At the PBEsol ΔSCF on r2SCAN geometries level, the titanium–nitrogen complex (Ti_Zr–N_O) in monoclinic zirconium oxide [P2_1/c] (charge +3, on the O site with 3 Zr at 2.05 to 2.16 Å, atom: O with 1 N at 1.46 Å, 1 Ti at 1.98 Å and 2 Zr at 2.43 to 2.75 Å, 1.5 Å from the defect) (remark: such values missed their lab check) shows an O 1s core-level shift relative to the same site in the perfect crystal of 2.78 eV and an O 1s core-level binding energy shift relative to the average over O sites in the perfect crystal of 2.56 eV. At the PBEsol on HSE06 geometries level, an O vacancy (charge 0; 5.8 Å into the amorphous SiO2 from the interface; nearest its centre are Si at 1.2 Å, Si at 1.3 Å and O at 2.1 Å) in a stack of orthorhombic Hf0.5Zr0.5O2(100) film on an amorphous SiO2 substrate (remark: atoms' shifts narrowly missed their lab check; one small model of the interface; the alloy is an ordered stand-in) shows an initial-state contribution to the defect-induced Si 2p binding-energy shift of an atom 1.2 Å from the defect's center of -0.22 eV, an initial-state contribution to the defect-induced Si 2p binding-energy shift of an atom 1.3 Å from the defect's center of -0.21 eV, an initial-state contribution to the defect-induced O 1s binding-energy shift of an atom 2.1 Å from the defect's center of 0.12 eV, an initial-state contribution to the defect-induced O 1s binding-energy shift of an atom 2.2 Å from the defect's center of 0.07 eV, an initial-state contribution to the defect-induced O 1s binding-energy shift of an atom 2.3 Å from the defect's center of 0.06 eV and an initial-state contribution to the defect-induced O 1s binding-energy shift of an atom 2.4 Å from the defect's center of 0.03 eV. At the LAK on r2SCAN geometries level, an In atom (bonded to 6 O; 3.90 Å from the defect) at an O vacancy (charge 0; the missing O was bonded to 2 In and 1 Ga; nearest metals In at 1.3 Å, In at 1.9 Å, Ga at 2.6 Å, Zn at 3.1 Å and In at 3.9 Å) in amorphous In-Ga-Zn oxide (In:Ga:Zn = 4:1:1) (remark: such values missed their lab check, which had only other elements; a learned potential made the glass) shows a QCC C_Q for In-115 of 198 MHz. According to rev-vdW-DF2, the reaction Cu(P(CH3)3)(Cp)* → Cu(cyclo[CCHCHCHCH])(P(CH3)3)* + H* on Al-terminated θ-CuAl2(001) precovered with 6.0 C2H5 per nm² (1.83 nm² surface supercell) (remark: the barrier may be too high, as the path starts above the reactants' lowest state; the surface itself rearranges; the layer rearranges into a higher form than its reference, and a lower one may exist; the search may have missed a lower arrangement of the layer) has a stretched C-H bond length in the TS geometry (bond breaking) of 1.65 Å, a ν‡ (magnitude of the imaginary frequency, fixed slab) of 1100 cm-1 and a zero-point vibrational energy correction to the forward reaction barrier of -0.18 eV. According to harmonic transition-state theory on RPBE//rev-vdW-DF2, the decomposition of the PH adsorbate to H and P adatoms on aluminum-terminated Ni2Al3(10-11) has a log10 of the forward rate constant in s⁻¹ at 200 °C of 9.0, a log10 of the forward rate constant in s⁻¹ at 300 °C of 9.7, a log10 of the forward rate constant in s⁻¹ at 400 °C of 10.1 and a log10 of the reverse rate coefficient in s⁻¹ per surface site at 300 °C, for unit coverages of the reacting species of 1.2. According to DFT-PBEsol, substitutional Ti at the Σ5(210)[001] symmetric tilt grain boundary in fcc Cu (0.14 nm² of GB area per Ti atom, stretched perpendicular to the GB plane at 0 K, in-plane lattice parameters fixed, bicrystal of 30 sites, 3.6 Å minimum width, GBs 12 Å apart, strain measured from the undoped bicrystal length, tension taken as positive) (remark: not fully relaxed) has a normal traction at 21% strain of 12.9 GPa. According to HISS + transition-state theory with a kT/h prefactor, a germanium dangling bond back-bonded to three germanium atoms near the interface of SiO2 with Ge(001) (1.1 Å into the Ge from interface 2, total charge +1, reaction: Ge-H + H in a bond of the channel → bare Ge + H2) (remark: one path at one site in one model; not checked against measurements) has a lg(k_f/s⁻¹), ZPE-corrected, at 125 °C of 0.4 and a lg(k_f/s⁻¹), ZPE-corrected, at 400 °C of 5.7. According to r2SCAN-D4/SMD//B3LYP-D4 with 12 explicit outer waters, the aqueous equilibrium [SnCl2(H2O)] ⇌ [SnCl2(OH)]⁻ + H⁺ (remark: the same calculation in ωB97M-V/SMD missed its lab check; the method's mean absolute error on like measurements is 2.6 log units) has a −log₁₀ K_a (T = 25 °C) of 2.1. At the DFT-r2SCAN level, polar orthorhombic (Pca21) ZrO2 with Ga on 12.5% of the cation sites and compensating vacancies on 3.12% of the O sites ((111) film at 0% biaxial strain, one quasi-random Zr28Ga4O62 cell, single domain, axis 1 the long one and 3 along the polarization as counted from fluorite) (remark: not checked against measurements; the polar phase is strongly distorted) shows a substrate-clamped piezoelectric constant d33,f in the out-of-plane direction of -2.60 pm/V. According to rev-vdW-DF2, the elementary step NH3* ⟶ NH2* + H* on an Ir(111) surface precovered with hexafluoroacetylacetonate at 1.9 nm⁻² (1.61 nm² cell, hfac: hexafluoroacetylacetonate) (remark: this method missed its lab check on clean surfaces' barriers; the layer rearranges into a higher form than its reference, and a lower one may exist) has an E_a,rev (from separately adsorbed products) of 1.16 eV. According to DD-PBE0 on HSE06 geometries, calcium substituting for gallium in alpha-gallium(III) nitride (charge 0, spin 1/2, about Cs symmetry, nucleus: Ga with 4 N at 1.94 to 1.96 Å, 3.4 Å from the atom with the most spin, mean of 2 alike) (remark: the sign means little, as η is near 1) has a C_Q(⁶⁹Ga) of -5.18 MHz. According to transition-state theory with Eckart tunneling on PW6B95-D3(BJ)//ωB97X-D3(BJ), SiF4 + GeH3 → SiF3 + GeH3F (abstraction, gas phase) has a log10 k at 100 °C (high-pressure limit, k in cm³ molecule⁻¹ s⁻¹) of -34.4, a log10 k at 200 °C (high-pressure limit, k in cm³ molecule⁻¹ s⁻¹) of -29.7, a log10 k at 300 °C (high-pressure limit, k in cm³ molecule⁻¹ s⁻¹) of -26.7 and a log10 k at 400 °C (high-pressure limit, k in cm³ molecule⁻¹ s⁻¹) of -24.5. According to rev-vdW-DF2, the band of the antisymmetric Ge-H stretch of GeH2 bonded to Ge (mixed with the antisymmetric Ge-H stretch of GeH2 bonded to two Ge; one mode per cell) at the reacting site after the step Ge2H6(g) → Ge2H5* + H* (at the two atoms of one dimer (bare Ge and bare Ge)) on clean, 2×1-reconstructed (001) face of silicon (2.4 nm² supercell) (remark: the product may have lower forms) has a vibrational frequency in the harmonic approximation of 2051 cm-1. According to optB86b-vdW on r2SCAN geometries, chromium substituting for rhodium in RhSi (rhodium silicide) [Pnma] (chemical-potential range limited by precipitation of the pure elements or by vacancies forming spontaneously, without other compounds as competing phases) (remark: not checked against measurements) has a solution energy of Cr under Rh-rich conditions, relative to bulk Cr of 1.64 eV and a solution energy of Cr under Si-rich conditions, relative to bulk Cr of 0.07 eV. At the RPBE on rescaled rev-vdW-DF2 geometries level, subsurface H (interstitial) at stepped Ru(10-15) (weakest-bound H at 9.9 atoms/nm² (10/cell), most stable subsurface site at depth ≤ 2.15 Å, others still adsorbed) (remark: the same calculation in rev-vdW-DF2 missed its lab check on pure metals) shows a relative energy (on-surface hydrogen taken as zero) of 0.73 eV. At the G0W0@ωB97X-D3(BJ)//ωB97X-D3(BJ) level, gaseous Sr(C5Me5) (name: (pentamethylcyclopentadienyl)strontium) (remark: not checked against measurements) shows an E_B of occupied level 1 (numbered from the HOMO, degenerate levels grouped) of 5.1 eV, an E_B of occupied level 2 (numbered from the HOMO, degenerate levels grouped) of 7.4 eV, an E_B of occupied level 3 (numbered from the HOMO, degenerate levels grouped) of 11.2 eV, an E_B of occupied level 4 (numbered from the HOMO, degenerate levels grouped) of 11.3 eV, an E_B of occupied level 5 (numbered from the HOMO, degenerate levels grouped) of 12.1 eV and an E_B of occupied level 6 (numbered from the HOMO, degenerate levels grouped) of 13.2 eV. According to DFT-HSE06, the gallium–copper complex (Ga_Zn–Cu_Zn) in wurtzite zinc(II) oxide [P6_3mc] (ground-state configuration in each charge state) (remark: not checked against measurements) has a hydrostatic strain-induced shift in formation energy for charge state q = 0 at ΔV/V = -1.5% of 14 meV, a hydrostatic strain-induced shift in formation energy for charge state q = 0 at ΔV/V = +1.5% of -19 meV, a formation energy at -2% (001) biaxial strain relative to the unstrained crystal, q = 0 of -12 meV, a formation energy at +2% (001) biaxial strain relative to the unstrained crystal, q = 0 of -28 meV, an E_form(ε = -1%) − E_form(ε = 0), uniaxial σ ∥ [100], q = 0, lowest-energy orientation of -4 meV and an E_form(ε = +1%) − E_form(ε = 0), uniaxial σ ∥ [100], q = 0, lowest-energy orientation of -9 meV. According to harmonic transition-state theory on r2SCAN+rVV10//rev-vdW-DF2, the reaction H2* + Cl* → HCl* + H* on Si-terminated tetragonal WSi2(112) precovered with 8.0 Cl per nm² (1.24 nm² cell) (remark: the same calculation in rev-vdW-DF2 missed its lab check on clean surfaces' barriers; the surface itself rearranges; the layer rearranges into a lower form than its reference; the layer has a lower arrangement that the search missed; the barrier may be too high, as the path starts above the reactants' lowest state; may include a further rebuilding of the surface; DFT didn't follow the whole path) has a log10 of the forward rate constant in site⁻¹ s⁻¹ at 200 °C and unit coverages of -4.8, a log10 of the forward rate constant in site⁻¹ s⁻¹ at 300 °C and unit coverages of -2.4 and a log10 of the forward rate constant in site⁻¹ s⁻¹ at 400 °C and unit coverages of -0.8. According to DFT-r2SCAN, a free-standing 1.3 nm thick (0001) film of TaN [P-6m2] (9 atomic layers, both faces Ta-terminated, with 6.7 H atoms/nm² adsorbed in an ordered layer on the top face, 300 K, current along [11-20]) (remark: not checked against measurements; a slightly lower magnetic state may exist) has a ballistic conductance per unit width of 4.82 G₀/nm, a ballistic conductance per unit cross-sectional area of 0.287 ×10¹⁵ S/m², a ratio of ballistic conductance per cross-sectional area to that of the bulk of 8.03 and a relative conductivity σ/σ_bulk (constant-τ approximation, same τ for both) of 6.52. At the PBEsol ΔSCF on r2SCAN+rVV10 geometries level, a Cl atom (bonded to Al; one of 3 alike) of intact adsorbed AlCl3 on Si0.5Ge0.5(100) passivated with OH on the Si end and H on the Ge end of every dimer, switching sides from one dimer to the next in the row (surface coverage 0.82 nm⁻²) (remark: not checked against measurements; one random arrangement of the alloy) shows a Cl 2p3/2 core-electron binding energy shift (ΔCEBE) relative to Cl bound to Al in an isolated AlCl3 molecule of -2.62 eV. At the r2SCAN-D4//ωB97X-D3(BJ) level, gaseous MnCp(CO)2(NH3)⁻ (doublet, in loosely held pieces, anion of: amminedicarbonyl(cyclopentadienyl)manganese) (remark: the quartet is spin-contaminated, so the true gap may differ much) shows a quartet-state electronic energy with respect to the doublet state of 1.06 eV. According to DFT-r2SCAN, the N_O defect near the interface of SiO2 with the polar faces of GaN (6.0 Å into the amorphous SiO2 from interface 2, the N face, (000-1), of GaN against SiO2, at a site bonded to 2 Si, Fermi level at the VBM of GaN, against N2 molecules and O2 molecules) (remark: one site in one model; not checked against measurements) has a formation energy (q = +1) of 5.19 eV, a formation energy (q = 0) of 5.10 eV and a formation energy (q = -1) of 7.37 eV. At the r2SCAN on HSE06 geometries level, the hydrogen–yttrium complex (H_i–Y_Hf) in HfSiO4 (hafnium orthosilicate) [I4_1/amd] (charge +1, spin 1/2, about C1 symmetry, nucleus: O with 1 Si at 1.66 Å and 2 Hf at 2.20 to 2.26 Å, 2.43 Å from the atom with the most spin) (remark: in a test radical the isotropic part was over 25% off the all-electron value) shows an isotropic hyperfine interaction with the oxygen-17 nucleus of -44.7 MHz and a ¹⁷O anisotropic HFCC A_aniso (A∥ = A_iso + 2A_aniso) of -42.6 MHz. At the r2SCAN+rVV10 level, Nb(110) slab, initially bare, with I surface coverage of 6.5 atoms per square nanometre (surface unit cell of 0.92 nm²) shows a Q_Bader (mean) of added I bound to 3 Nb of -0.55 e and a mean I-Nb bond length for added I bonded to 3 Nb of 2.895 Å.